Simulation summary

Compound; System; Method; Remark; Formation energy of the Cu vacancy [eV]; Formation energy of the Cu self-interstitial [eV]
Cu self-diffusion along the coincidence interface of Cu(111) with O-terminated α-Al2O3(0001); lattices matched 13:4 by surface cells, in-plane rotation 13.9°, Al2O3 lattice strained to fit by -4.2% and -4.2%; r²SCAN; "this method missed its lab check; an idealized interface; may depend on the cell's width; not relaxed in its magnetic state"; 0.60; 1.43